{"formula": "ordered Hf0.25Zr0.25Ti0.5N", "sg": "#123", "xc": "EV93", "density of states within about 0.4 eV of the Fermi level [states/eV per atom]": 0.446}
{"formula": "MnRh5Cu2", "sg": "#139", "case": "neutral Rh on the Mn site (RhMn), supercell of 32 atoms", "xc": "r2SCAN+rVV10", "density of states within about 0.4 eV of the Fermi level [states/eV per atom]": 1.060, "spin polarisation near the Fermi level [%]": 21.48, "net spin moment of the cell [μB]": 7.481, "largest spin moment on one atom [μB]": 3.653}
{"formula": "calcium nitride chloride (Ca2NCl)", "sg": "#194", "case": "neutral N vacancy (VN), supercell of 32 atoms", "xc": "PBEsol", "remark": "doubtful", "net spin moment of the cell [μB]": 0.266, "largest spin moment on one atom [μB]": 0.010}
{"formula": "Hf6Fe5Ni", "sg": "#71", "xc": "HISS", "density of states within about 0.4 eV of the Fermi level [states/eV per atom]": 0.356}
{"formula": "BaVSn2F8", "sg": "#2", "case": "(010)-oriented surface, thickness t = 11.0 Å", "xc": "PBEsol", "ionization potential [eV]": 2.84}
{"formula": "RbCaBrI2", "sg": "P21/m", "case": "(010) surface, 6.9 Å film", "xc": "GAM", "ionization potential [eV]": 5.76}
{"formula": "RbCdInCl6", "sg": "#149", "case": "(11-20)-oriented surface, thickness t = 6.7 Å", "xc": "r2SCAN", "mean distance to the nearest neighbour [Å]": 2.525, "distance between the film's outermost nuclei [Å]": 6.593, "shortest distance between two atoms [Å]": 2.359}
{"formula": "In2GeTe", "sg": "#122", "case": "As at the Ge position (AsGe), site fraction 1/8", "xc": "HSE06", "theoretical widest gap near the Fermi level [eV]": 0.233, "theoretical gap between filled and empty levels [eV]": 0.000}
{"formula": "SrFeRhAs2", "sg": "#119", "xc": "PBEsol", "formation energy [eV/atom]": -0.69}
{"formula": "Ag3Cd2BiO6", "sg": "#12", "xc": "LDA", "remark": "doubtful: the average over energy may be far from the value at the Fermi level itself, and can even change the other way", "density of states within about 0.4 eV of the Fermi level [states/eV per atom]": 0.258}
{"formula": "RhIn4", "sg": "#123", "case": "(001)-oriented surface, thickness t = 12.0 Å", "xc": "WC", "remark": "doubtful", "density of states within about 0.2 eV of the Fermi level [states/eV per atom]": 0.482}
{"formula": "Ti2WAgAl8", "sg": "#99", "case": "Ge at the Al position (GeAl) (next to 8 Al and 4 W), site fraction 1/16", "xc": "r2SCAN", "remark": "doubtful: two programs disagree under PBEsol", "net spin moment of the cell [μB]": 0.000}
{"formula": "Sr3TiO5", "sg": "I4/mcm", "xc": "r2SCAN", "theoretical widest gap near the Fermi level [eV]": 3.476, "theoretical gap between filled and empty levels [eV]": 3.476}
{"formula": "TiTa2VC3", "sg": "#160", "case": "B at the C position (B_C) (next to 3 Ta and 3 V), site fraction 1/12", "xc": "PBEsol", "remark": "doubtful: the average over energy may be far from the value at the Fermi level itself, and can even change the other way", "density of states within about 0.4 eV of the Fermi level [states/eV per atom]": 0.570}
{"formula": "SnTiNb2S8", "sg": "#5", "case": "two-dimensional (2D) nanosheet, 1-layer slab", "xc": "LDA", "density of states within about 0.2 eV of the Fermi level [states/eV per atom]": 0.410}
{"formula": "W3Ag", "sg": "#71", "case": "(010)-oriented surface, thickness t = 8.8 Å", "xc": "r2SCAN", "density of states within about 0.2 eV of the Fermi level [states/eV per atom]": 0.778}